| crystal | system | method | remark | result |
|---|---|---|---|---|
| non-crystalline In–Ga–Zn oxide with [In]:[Ga]:[Zn] = 4:2:3 | O atom (neighbours Ga at 1.82 Å (which has 4 O), Ga at 1.93 Å (5 O), In at 2.19 Å (5 O); 3.68 Å from the defect) at interstitial H (charge -1; as H on metal; nearest metals In at 1.8 Å, In at 2.1 Å, Zn at 2.5 Å, Ga at 2.5 Å and Zn at 3.2 Å) | HSE06 ΔSCF on r²SCAN geometries | not checked against measurements; a learned potential made the glass; usually not the lowest form at this charge; without the cell's charged background, about 0.2 eV higher per unit of positive charge | O 1s BE shift vs. mean O BE of the defect-free film -0.19 eV |
| Si(001) with an overlayer of Si4O5N2 | O atom (bonded to 2 Si at 1.64 Å with an angle of 176°; 1.0 Å from the defect's centre; 1.0 Å into the Si from the interface) at a Si vacancy (charge -2; 0.6 Å into the Si from the interface) in a stack | HSE06 ΔSCF | atoms' shifts narrowly missed their lab check; one small model of the interface; atoms move off their sites; includes this model's interface dipole | O 1s core-level shift with respect to the mean binding energy in the interior of a-Si4O5N2 without the defect -2.01 eV |
| non-crystalline In–Ga–Zn oxide with [In]:[Ga]:[Zn] = 3:1:1 | O atom (neighbours Zn at 1.95 Å (which has 4 O), In at 2.11 Å (5 O), In at 2.15 Å (6 O), In at 2.20 Å (6 O); 2.27 Å from the defect) at an O vacancy holding one H (charge +1; as H on metal; the missing O was bonded to 1 In and 3 Zn; nearest metals Zn at 2.0 Å, Zn at 2.1 Å, Zn at 2.4 Å, In at 2.5 Å and In at 3.0 Å) | HSE06 ΔSCF on r²SCAN geometries | not checked against measurements; a learned potential made the glass; without the cell's charged background, about 0.2 eV higher per unit of positive charge | O 1s BE shift vs. mean O BE of the defect-free film 0.44 eV |
| amorphous oxide of In and Ga in the atomic ratio 1:1 | O atom (of a hydroxyl; neighbours In at 2.17 Å (which has 5 O), In at 2.34 Å (6 O), In at 2.59 Å (7 O); H at 0.980 Å; 0.98 Å from the defect) at interstitial H (charge +1; as a hydroxyl; nearest metals In at 2.7 Å, In at 2.7 Å, In at 2.9 Å, Ga at 2.9 Å and In at 3.0 Å) | LAK ΔSCF on r²SCAN geometries | a learned potential made the glass; without the cell's charged background, about 0.2 eV higher per unit of positive charge | O 1s BE shift vs. mean O BE of the defect-free film 1.30 eV |
| non-crystalline In–Ga–Zn oxide with [In]:[Ga]:[Zn] = 5:1:3 | O atom (neighbours Ga at 1.86 Å (which has 4 O), Zn at 1.93 Å (4 O), In at 2.03 Å (6 O); 3.53 Å from the defect) at interstitial H (charge -1; as H on metal; nearest metals Zn at 1.7 Å, Ga at 1.7 Å, Zn at 2.8 Å, Zn at 2.9 Å and Ga at 3.1 Å) | HSE06 ΔSCF on r²SCAN geometries | not checked against measurements; a learned potential made the glass; usually not the lowest form at this charge; includes a lasting rearrangement of the glass; without the cell's charged background, about 0.2 eV higher per unit of positive charge | O 1s BE shift vs. mean O BE of the defect-free film -0.68 eV |
| non-crystalline In–Ga–Zn oxide with [In]:[Ga]:[Zn] = 1:4:1 | O atom (neighbours Ga at 1.81 Å (which has 4 O), Ga at 1.85 Å (4 O), Zn at 1.99 Å (5 O)), undefected host, quenched structure no. 1 | r²SCAN ΔSCF | not checked against measurements; a learned potential made the glass | O 1s BE shift vs. mean O BE of the defect-free film 0.51 eV |
| amorphous In-Ga-Zn oxide (In:Ga:Zn = 2:1:1) | O atom (of those within 4 Å) whose 1s level changes most at an O vacancy holding one H (charge +1) | HSE06 ΔSCF on r²SCAN geometries | not checked against measurements; a learned potential made the glass; without the cell's charged background, about 0.2 eV higher per unit of positive charge; some sites include a lasting rearrangement of the glass | O 1s ⟨ΔEb⟩ over 20 sites (zero at the mean O binding energy of the film without defects) 0.30 eV; O 1s BE shift vs. the defect-free film's O mean (lowest of 20 sites) -0.56 eV; O 1s core-level binding energy shift relative to the O average in the defect-free film (maximum over 20 sites) 0.88 eV; mean O 1s core-level binding-energy shift over the 4 sites bonded to 2 In, 1 Ga and 1 Zn (relative to the O mean in the defect-free film) 0.24 eV; ΔEB(O 1s) averaged over the 3 sites with a first coordination shell of 2 In and 2 Zn, measured from the mean O value in the film without defects 0.33 eV; ΔEB(O 1s) averaged over the 4 sites with a first coordination shell of 3 In and 1 Ga, measured from the mean O value in the film without defects 0.53 eV |
| bare, unpassivated (100) TiN | O atom (bonded to C, and to Ti of the surface) of intact adsorbed acetone, adsorbed at an areal density of 0.86/nm² | PBEsol ΔSCF on r²SCAN+rVV10 geometries | not checked against measurements | core-level O 1s binding-energy shift (relative to O bonded to C in gaseous acetone, after adding the adsorbate-free surface's work function) -4.42 eV |
| bare RuAl(110) | O atom (in C2H5O; bonded to C, and to Al and Ru of the surface) of reacted Si(OEt)4 (split into C6H15O3Si (on Al and Ru) and C2H5O (on Al and Ru)), coverage 1.00 per nm² | PBEsol ΔSCF on r²SCAN+rVV10 geometries | not checked against measurements; other products may be lower | core-level O 1s binding-energy shift (relative to O bonded to C and Si in gaseous Si(OEt)4, after adding the adsorbate-free surface's work function) -1.54 eV |
| Ru(0001) (clean surface) | O atom (in O3Ru; bonded to Ru, and to 2 Ru of the surface) of the adsorbed product of the step RuO4 → RuO3* + O*, adsorbed at an areal density of 0.99/nm² | r²SCAN ΔSCF on r²SCAN+rVV10 geometries | not checked against measurements; the product may have lower forms | O 1s binding energy shift relative to O bonded to Ru in gas-phase RuO4 (work function of the adsorbate-free surface added) -4.42 eV; initial-state contribution to the O 1s core-level shift relative to O bonded to Ru in gas-phase RuO4, with the work function of the adsorbate-free surface added -1.06 eV; O 1s final-state shift (screening part only) vs. Ru-bonded O in RuO4(g), after adding the adsorbate-free surface work function -3.36 eV |
| amorphous In-Zn oxide (In:Zn = 2:1) | O atom (of a hydroxyl; neighbours In at 2.21 Å (which has 6 O), In at 2.28 Å (6 O); H at 0.967 Å; 0.97 Å from the defect) at an O vacancy holding two H (charge +2; as one H on metal and a hydroxyl; the missing O was bonded to 2 In and 2 Zn; nearest metals In at 2.0 Å, Zn at 2.1 Å, In at 2.7 Å, Zn at 3.3 Å and Zn at 3.4 Å) | LAK ΔSCF on r²SCAN geometries | a learned potential made the glass; without the cell's charged background, about 0.2 eV higher per unit of positive charge | O 1s BE shift vs. mean O BE of the defect-free film 1.60 eV |
| bixbyite In2O3 | H_i–O_i center, charge -1, atom: O with 4 In at 2.03 to 2.53 Å and 1 O at 2.44 Å, 2.4 Å from the defect | r²SCAN ΔSCF | such values missed their lab check | binding-energy shift of the O 1s photoemission peak from its position in the defect-free material -1.07 eV; initial-state component of the oxygen 1s XPS chemical shift, referenced to the defect-free host -1.16 eV; final-state contribution to the O 1s core-level shift relative to the perfect crystal 0.09 eV |